Simulation summary

Q: What does DFT-PBE give for LaSnAlTiO6 [F-43m]?
A: The mean electron mass is 1.20 m_e.

Q: What does DFT-PBE give for ordered Ta0.25Nb0.75C [Pmmm] (uniaxial [001] strain of +1.5%)?
A: The density of states within about 0.2 eV of the Fermi level is 0.349 states/eV per atom.